Formula	Symmetry	Theory	Result
cubic LaAu4Sn12	Im-3, no. 204	r2SCAN	⟨q_Bader⟩(La) 1.53 e; ⟨q_Bader⟩(Au) -1.06 e; ⟨q_Bader⟩(Sn) 0.22 e
hexagonal Zr3NiAl3Ge2	P-62m, no. 189	r2SCAN	N_4d(E_F) of Zr in states/(eV·Zr atom) 0.95; N_3d(E_F) of Ni in states/(eV·Ni atom) 0.57; N_3p(E_F) of Al in states/(eV·Al atom) 0.14; N_4s(E_F) of Ge in states/(eV·Ge atom) 0.008; N_4p(E_F) of Ge in states/(eV·Ge atom) 0.087
orthorhombic Co5Ir	Pmmn, no. 59	r2SCAN	cell volume per atom 12 Å^3/atom
monoclinic RhIr2Sn4	C2/m, no. 12	r2SCAN	n(Rh 4d) per atom summed over filled states 8.5; centre of gravity of the occupied Rh 4d states with respect to the Fermi energy -2.70 eV; n(Ir 5d) per atom summed over filled states 8.2; centre of gravity of the occupied Ir 5d states with respect to the Fermi energy -2.56 eV; n(Sn 5s) per atom summed over filled states 1.5; centre of gravity of the occupied Sn 5s states with respect to the Fermi energy -7.42 eV
Hf3Zn7Al2	R-3m	r2SCAN	resistivity × MFP, worst axis 28.0 ×10⁻¹⁶ Ω m²; transport spin polarization P_t 2 %
ScP5	P21/m	r2SCAN	electron effective mass in a direction tilted 6 degrees from the a axis 0.35 m0; electron effective mass at 6° from the normal to the ab plane 0.51 m0; m_e* along b 0.62 m0
YAg2Al	Fm-3m	r2SCAN	spectral reflectance R(λ) at 450 nm 52 %; spectral reflectance R(λ) at 550 nm 58 %; spectral reflectance R(λ) at 633 nm 50 %; spectral reflectance R(λ) at 650 nm 48 %
triclinic Mn9(PO4)8	P-1, no. 2	r2SCAN+U shifted to the HSE06 gap	static refractive index n(0) 2.38; high-frequency relative permittivity 5.66; n at 589 nm 1.80; Δn (long-wavelength limit) 1.216; refractive-index anisotropy at 589 nm 0.114; direct absorption onset at α = 1 μm⁻¹ 0.55 eV